DFT results

Compound  Space group  Case  Functional  Remark  Result
hafnium oxide Hf₄O  C2/c, No. 15  substitutional W on the Hf site (WHf) (14-fold site), 1 out of 24  optB88-vdW  -  density of states N(E) averaged over approximately EF ± 0.4 eV 0.635 states/eV per atom
TaRh₃ intermetallic  P6₃/mmc, No. 194  (0001)-oriented surface, 6.6 Å thick layer  PBEsol  -  surface energy 2.78 J/m2
Pt₂Pd intermetallic  I4/mmm, No. 139  (110)-oriented surface, 3.9 Å thick layer  r2SCAN  -  average nearest-neighbor distance ⟨dNN⟩ 2.691 angstrom; z_max − z_min of the slab's atomic positions 2.018 angstrom; minimum distance between any two atoms 2.664 angstrom
lanthanum gold zinc germanide LaAuZn₂Ge  I4mm, No. 107  (100)-oriented surface, 4.2 Å thick layer  HSE06  -  calculated E_gap 0.00 eV
LaRh₂Pt₃ intermetallic  Cmmm, No. 65  -  PBEsol  -  density of states N(E) averaged over approximately EF ± 0.4 eV 0.786 states/eV per atom; VRH shear modulus G 88.25 GPa; Hill-averaged Young's modulus 231.0 GPa; Poisson's ratio νH in the Hill approximation 0.308; longitudinal wave velocity of the polycrystalline aggregate 4.684 km s⁻¹; aggregate shear-wave velocity VS 2.465 km s⁻¹
Al1 Ga3 N1 P3  P3m1, No. 156  neutral Ga self-interstitial (Gaᵢ), 32-atom supercell  BEEF-vdW  doubtful  net spin magnetisation per cell 0.112 Bohr magnetons; maximum atom-resolved spin moment 0.025 Bohr magnetons
Sb1 Sc4 Te3  Cmmm, No. 65  neutral vacant Sb site (VSb), 32-atom supercell  r2SCAN  -  density of states N(E) averaged over approximately EF ± 0.4 eV 0.625 states/eV per atom
Ga6 S1 Se1 Te4  -  neutral vacant Te site (VTe) (site 4 of 4) in a sheet, 60-atom supercell  r2SCAN  doubtful  ionization energy 5.62 eV
ZrRhZnIn intermetallic  F4̄3m, No. 216  (110)-oriented surface, 4.6 Å thick layer  PBEsol  -  density of states N(E) averaged over approximately EF ± 0.2 eV 0.908 states/eV per atom
S3 Te5 W4  Cm, No. 8  -  rVV10  doubtful  CBM effective mass 0.57 m_0
Ga8 S5 Te3  P1, No. 1  substitutional Br on the S site (BrS) (site 4 of 5), 1 out of 10  r²SCAN+D3(BJ)  doubtful  ΔE_sub 1.22 eV
SnGe5Si2  P3m1  As substituting for Si (site 3 of 4), 25% As  HSE06  -  density of states N(E) averaged over approximately EF ± 0.4 eV 0.127 states/eV per atom
antifluorite K₂IrBr₆  -  -  HSE06  -  density of states N(E) averaged over approximately EF ± 0.4 eV 0.746 states/eV per atom
HfAuIn  P-6m2  (11-20) surface, 11.7 Å film  PBEsol  -  density of states N(E) averaged over approximately EF ± 0.2 eV 0.760 states/eV per atom
Ca₃Ag₄Al₇ intermetallic  P1̄, No. 2  neutral vacant Ag site (VAg) (9-fold site), vs. pure elements, 28 atoms/cell  r²SCAN+rVV10  doubtful: it includes the strain energy of another functional's geometry  defect formation enthalpy ΔHf 1.16 eV
Cd5 Se3 Te2(010) slab  R3m, No. 160  8.8 Å thick layer  r2SCAN  -  surface energy 0.28 J/m2
As1 Br2 Cl1 Sr3  P4/mmm, No. 123  substitutional Se on the Br site (SeBr), 1 out of 8  HSE06  doubtful: it includes the strain energy of another functional's geometry  ΔE_sub 1.94 eV
Ba₂SrMg intermetallic  P4/mmm, No. 123  (110)-oriented surface, 12.2 Å thick layer  r²SCAN+SOC  -  calculated E_gap 0.00 eV
Mo3B2  P4/mbm  -  BEEF-vdW  -  density of states N(E) averaged over approximately EF ± 0.4 eV 0.541 states/eV per atom
In3S4  I41/amd  Zn substituting for In (6-fold site), 1 in 12  SCAN+rVV10  -  density of states N(E) averaged over approximately EF ± 0.4 eV 0.275 states/eV per atom
cesium carbide CsC₈  P6/mmm, No. 191  (101̄0)-oriented surface, 17.2 Å thick layer  rSCAN  -  electron work function 2.93 eV
pyrochlore Ca₂Ta₂O₇  -  substitutional As on the O site (AsO) (next to 4 Ca), 1 out of 28  HSE06  -  calculated largest eigenvalue gap in the neighborhood of the Fermi level 1.719 eV; calculated occupied-unoccupied gap 0.000 eV; net spin magnetisation per cell 1 Bohr magnetons; maximum atom-resolved spin moment 0.397 Bohr magnetons
Al3 As3 In1 P1(112̄0) slab  R3m, No. 160  10.1 Å thick layer  LDA  -  calculated min. direct gap 1.209 eV
C1 Hf1 N1 Ti1  P4/mmm, No. 123  neutral vacant C site (VC), 32-atom supercell  r2SCAN  -  density of states N(E) averaged over approximately EF ± 0.4 eV 0.281 states/eV per atom
SrSc₂In₃ intermetallic  P4/mmm, No. 123  substitutional Cd on the In site (CdIn) (14-fold site), 1 out of 12  HSEsol  -  density of states N(E) averaged over approximately EF ± 0.4 eV 0.487 states/eV per atom
Ir₂Sn₃ intermetallic  C2/c, No. 15  (010)-oriented surface, 12.0 Å thick layer  r2SCAN  -  surface energy 1.11 J/m2
C1 Ge7 Si8  Pmm2, No. 25  neutral vacant Si site (VSi) (site 2 of 6), 32-atom supercell  PBEsol  -  density of states N(E) averaged over approximately EF ± 0.4 eV 0.190 states/eV per atom
AuAg₅In₂ intermetallic  Pbam, No. 55  neutral vacant Au site (VAu), 32-atom supercell  r2SCAN  -  density of states N(E) averaged over approximately EF ± 0.4 eV 0.290 states/eV per atom
Pt₂AgZn₂ intermetallic  P4/mbm, No. 127  -  HSE06  doubtful: it includes the strain energy of another functional's geometry  ΔEf -0.48 eV/atom
YAgOSe  R-3m  -  HISS  -  CBM effective mass 0.37 m_0
molybdenum tungsten telluride MoW₃Te₈  Pm, No. 6  -  rVV10  -  ΔEf -0.05 eV/atom
YRuPdSi2  I-4m2  Pb substituting for Si, 1 in 10  r2SCAN  -  density of states N(E) averaged over approximately EF ± 0.4 eV 0.445 states/eV per atom